When Si diffusion along the Σ3 (111)[1-10] symmetric tilt grain boundary in fcc Ir is calculated with RPBE (remark: the same calculation in r2SCAN missed its lab check), the Em(Si_Ir–V_Ir) along [1-10] is 1.54 eV and the Em(Si_Ir–V_Ir) along [11-2] is 1.54 eV.